Crystal & Case & Theory & Remark & Result \\
\hline
OH-terminated α-Al2O3(0001) with 15.3 bridging OH nm⁻² & gain peak (mostly the O-H stretch of hydrogen-bonded OH bonded to two Al; the lower in wavenumber of 2 such) in the infrared difference spectrum (after less before, reacting groups only, field normal to the surface, 20 cm-1 line width) of the step O-H* + Hf(MeCp)2Me(OMe) → O-Hf(MeCp)2(OMe)* + CH4, cell area 1.4 nm² & r2SCAN+rVV10 & such values missed their lab check in r2SCAN+rVV10; the product may have lower forms & harmonic wavenumber 3490 cm-1 \\
NH2/H-terminated AlN(10-10) (one NH2 on each surface Al, one H on each surface N) & band of the N-H stretch of NH bonded to Al and Hf (one mode per cell) at the reacting site after the step N-H* + Hf(NMe2)4 → N-Hf(NMe2)3* + HNMe2, cell area 0.9 nm² & rev-vdW-DF2 & the product may have lower forms & harmonic wavenumber 3294 cm-1 \\
gaseous BHBr2⁻ & doublet, anion of: dibromoborane & ωB97X-D3(BJ) & - & harmonic wavenumber (mode 1 of 6 in ascending order) 144 cm-1; harmonic wavenumber (mode 2 of 6 in ascending order) 489 cm-1; harmonic wavenumber (mode 3 of 6 in ascending order) 560 cm-1; harmonic wavenumber (mode 4 of 6 in ascending order) 692 cm-1; harmonic wavenumber (mode 5 of 6 in ascending order) 955 cm-1; harmonic wavenumber (mode 6 of 6 in ascending order) 2565 cm-1 \\
beta-Si3N4 & magnesium substitutional on silicon, charge -1, Cs symmetry, local vibrational mode: the highest of 3, mostly of atoms other than the defect's Mg & RPBE at r2SCAN's lattice & - & harmonic wavenumber 1202 cm-1 \\
α-cristobalite SiO2(101) slab bearing 4.9 single silanols (≡Si-OH) per square nanometer of surface & band of the rock of CH3 bonded to N (mixed with the C-C stretch of CH bonded to two C and Hf; the 2nd highest in wavenumber of 3 such; 3 modes per cell) at the reacting site after the step O-H* + HfCp(NMe2)3 → O-Hf(C5H5)(NMe2)2* + HNMe2, cell area 1.6 nm² & r2SCAN+rVV10 & such values missed their lab check in r2SCAN+rVV10; the product may have lower forms & harmonic wavenumber (intensity-weighted mean) 1159 cm-1; harmonic wavenumber with D in place of H 943 cm-1 \\
(2×1) reconstruction of clean Si(001) & band of the Ge-H stretch of GeH bonded to three Si (one mode per cell) at the reacting site after the step PH3(g) → PH2* + H* (at the two atoms of one dimer (bare Si and bare Ge)), cell area 2.4 nm² & r2SCAN+rVV10 & the product may have lower forms & harmonic wavenumber 2082 cm-1; anharmonic wavenumber (Morse estimate) 2002 cm-1; harmonic wavenumber with D in place of H 1482 cm-1 \\
baddeleyite-type HfO2 & pair made of a tin substitutional on hafnium and the oxygen self-interstitial, charge +2, C1 symmetry, local vibrational mode: the only one & r2SCAN & its lab check passed, but had no case like this; may lie within the host's longitudinal optical band & harmonic wavenumber 836 cm-1 \\
gaseous AlClBr2⁻ & doublet, anion of: dibromochloroaluminium & ωB97X-D3(BJ) & - & harmonic wavenumber (mode 1 of 6 in ascending order) 84 cm-1; harmonic wavenumber (mode 2 of 6 in ascending order) 102 cm-1; harmonic wavenumber (mode 3 of 6 in ascending order) 150 cm-1; harmonic wavenumber (mode 4 of 6 in ascending order) 316 cm-1; harmonic wavenumber (mode 5 of 6 in ascending order) 373 cm-1; harmonic wavenumber (mode 6 of 6 in ascending order) 447 cm-1 \\
monoclinic ZrO2 & pair made of a fluorine interstitial defect and a hydrogen interstitial defect, charge 0, C1 symmetry, local vibrational mode: the 2nd highest of 2, a bend or wag of H across its bond to O & r2SCAN & the structure may be metastable in r2SCAN & harmonic wavenumber 903 cm-1; harmonic wavenumber (¹⁸O in place of ¹⁶O at an O 0.97 Å from the defect's H) 898 cm-1 \\
rutile SnO2 & hydrogen interstitial defect, charge +1, Cs symmetry, local vibrational mode: the highest of 3, mainly a stretch of O-H & r2SCAN & rough, as the stretch pulls hard on its neighbours & harmonic wavenumber 3359 cm-1; harmonic wavenumber (D in place of the defect's H) 2446 cm-1; harmonic wavenumber (¹⁸O in place of ¹⁶O at an O 0.99 Å from the defect's H) 3348 cm-1 \\
4H-SiC & pair made of a titanium substitutional on silicon and a nitrogen interstitial defect, 4H polytype, charge -1, Cs symmetry, local vibrational mode: the highest of 4, an asymmetric C-N-Si stretch & RPBE at r2SCAN's lattice & - & harmonic wavenumber 1397 cm-1 \\
gaseous WFCl⁻ & quartet, anion of: chlorofluorotungsten & ωB97X-D3(BJ) & a ground state's spin is unsure & harmonic wavenumber (mode 1 of 4 in ascending order) 44 cm-1; harmonic wavenumber (mode 2 of 4 in ascending order) 120 cm-1; harmonic wavenumber (mode 3 of 4 in ascending order) 324 cm-1; harmonic wavenumber (mode 4 of 4 in ascending order) 574 cm-1 \\